formula	space group	method	result
AuGaS2	#72	the study of doping limits (r2SCAN+rVV10, against HSE06's band edges)	EF − EV at the p-type doping limit -1.23 eV; n-type doping limit (E_CBM − EF) 0.62 eV
ordered GaSb0.2As0.8	#36	the study of doping limits (r2SCAN, against HSE06's band edges)	EF − EV at the p-type doping limit -1.30 eV; n-type doping limit (E_CBM − EF) -0.24 eV
MgAuScO3	#160	the study of doping limits (r2SCAN, against HSE06's band edges)	EF − EV at the p-type doping limit -0.86 eV; n-type doping limit (E_CBM − EF) 2.84 eV
KSr2NF2	P-3m1	the study of doping limits (r2SCAN, against HSE06's band edges)	EF − EV at the p-type doping limit 0.87 eV; n-type doping limit (E_CBM − EF) 0.71 eV; minimum of the electron and hole doping limits 0.71 eV
In2(CN2)3	R-3c	the study of doping limits (r2SCAN, against HSE06's band edges)	EF − EV at the p-type doping limit 1.36 eV; n-type doping limit (E_CBM − EF) -0.35 eV
InGa2Al3As6	C222	the study of doping limits (r2SCAN, against HSE06's band edges)	EF − EV at the p-type doping limit -0.44 eV; n-type doping limit (E_CBM − EF) -0.27 eV
BaTe3	P-421m	the study of doping limits (r2SCAN+rVV10, against HSE06's band edges)	EF − EV at the p-type doping limit -0.09 eV
LiInSiO4	#62	the study of doping limits (r2SCAN, against HSE06's band edges)	EF − EV at the p-type doping limit 1.81 eV; n-type doping limit (E_CBM − EF) 0.22 eV